Calculated properties

We ran ωB97M(2) with measured sublimation enthalpies on the reaction Rh(acac)3(g) + 3/2 Si2H6(g) → Rh(s) + 3 SiH3OC(CH3)(CHC(CH3)(O))(g) (acac: acetylacetonate) (remark: the same calculation in ωB97M-V missed its lab check) and found that its heat of reaction at 298 K (ΔH) is -1.72 eV.

When the band of the Ge-H stretch of GeH bonded to three Ge (2 modes per cell) at the reacting site after the step GeH4(g) → GeH3* + H* (at two bonded surface atoms (bare Ge and bare Ge)) on otherwise H-covered Ge(110) (1.4 nm² cell) is calculated with r2SCAN+rVV10 (remark: the product may have lower forms), the harmonic vibrational frequency (intensity-weighted average) is 2043 cm^-1, the Morse-estimated fundamental ν<sub>01</sub> is 1962 cm^-1 and the harmonic vibrational frequency upon H-to-D isotopic substitution is 1454 cm^-1.

We ran PBE0-D4//rev-vdW-DF2 on Si<sub>2</sub>I<sub>6</sub> in the solid state (crystal of discrete molecules packed in Pnma, primitive cell of 4 f.u.) (remark: the same calculation in rev-vdW-DF2 missed its lab check on differences between like compounds) and found that its static sublimation energy without vibrational contributions is 133.5 kJ/mol, its solid-to-gas enthalpy change at 298 K is 128.6 kJ/mol and its ΔE<sub>disp</sub> (D4 part of the static sublimation energy) is 141.6 kJ/mol.

When an O atom (bonded to 3 In and 1 Zn; 2.73 Å from the defect) at an O vacancy (charge 0; the missing O was bonded to 3 In; nearest metals In at 1.7 Å, In at 1.8 Å, In at 2.1 Å, Zn at 3.1 Å and In at 3.2 Å) in amorphous InGaZnO4 is calculated with r2SCAN (remark: such values missed their lab check; a learned potential made the glass), the C_Q(¹⁷O) is -2.05 MHz and the η (EFG) is 0.43.

When Ge replacing N in wurtzite AlN [P6<sub>3</sub>mc, #186] (net spin moment: 3 μB for charge +2, 2 μB for charge +1) is calculated with DD-r2SCAN, the trap level E<sub>t</sub> − E<sub>v</sub> (+2/+1) is 2.23 eV and the trap depth E<sub>c</sub> − E<sub>t</sub> (+2/+1) is 4.41 eV.

When Ir(211) with adsorbed cyclo-CCHCH(O)CHCH is calculated with rev-vdW-DF2, the minimum bond length from adsorbed-species oxygen to surface iridium is 1.96 angstrom, the minimum bond length from adsorbed-species carbon to surface iridium is 2.10 angstrom, the O–C bond length in the adsorbate is 1.42 angstrom and the max. C-C bond length (adsorbate) is 1.56 angstrom.

When an O atom (bonded to 1 In and 3 Zn; 2.70 Å from the defect) at interstitial H (charge +1; as a hydroxyl; nearest metals Zn at 2.3 Å, In at 2.5 Å, Zn at 2.7 Å, Zn at 2.7 Å and Zn at 2.8 Å) in amorphous ternary oxide containing indium and zinc in a mole ratio of 1 to 3 is calculated with r2SCAN (remark: such values missed their lab check; a learned potential made the glass; includes a lasting rearrangement of the glass), the C_Q(¹⁷O) is -0.98 MHz and the η (EFG) is 0.40.

When a superlattice of alternating rutile TiO<sub>2</sub> and ZrO<sub>2</sub> layers in the (101) orientation (repeated bilayer of 1 and 1 cation planes, free of stress, monoclinic space group Pc) is calculated with r2SCAN+rVV10 (remark: not checked against measurements), the average distance from Ti to its bonded neighbors is 1.948 angstrom, the minimum bond length around Ti is 1.873 angstrom, the effective coordination number of Ti is 5.5, the max. Ti displacement from ideal site is 0.15 angstrom, the average distance from Zr to its bonded neighbors is 2.090 angstrom and the minimum bond length around Zr is 2.075 angstrom.

When the La + Hf system (two neutral atoms in free space) (lowest electronic state found, relative to the separated-atom limit) is calculated with scalar-relativistic r2SCAN (remark: not checked against measurements; r2SCAN's free La atom has a configuration that isn't the lowest in CCSD(T); lacks spin-orbit coupling, which matters here), the interaction energy ΔE<sub>int</sub> at 1.8 Å is 7.158 eV, the interaction energy ΔE<sub>int</sub> at 2 Å is 1.021 eV, the interaction energy ΔE<sub>int</sub> at 2.2 Å is -1.584 eV and the interaction energy ΔE<sub>int</sub> at 2.4 Å is -2.419 eV.

We ran RPBE on r2SCAN geometries on glide by [100] on the (001) slip plane of CoSi<sub>2</sub> [Fm-3m, #225] (d = 1.33 Å between the atomic planes on either side of the cut) (remark: not checked against measurements) and found that its γ<sub>us</sub> (normal and lateral relaxation) is 1680 mJ/m².

We ran r2SCAN with HSE06 band edges + a polaron self-interaction correction on Cd on Si's site in α-Si3N4 [P31c] (on the 6c site with 4 N neighbours at a mean 1.73 Å) (remark: a charge may not be stable; such peaks were too low in GaN) and found that its peak emission energy E<sub>em</sub> for electron capture at charge -1 (if radiative) is 3.53 eV.

We ran r2SCAN on r2SCAN+rVV10 geometries on an I atom (bonded to Zr; one of 4 alike) of gaseous zirconium tetraiodide (ZrI4) (isolated molecule) and found that its I Bader charge (ground state) is -0.48 e and its net Bader charge of the core-ionized iodine atom, core-hole charge included is 0.15 e.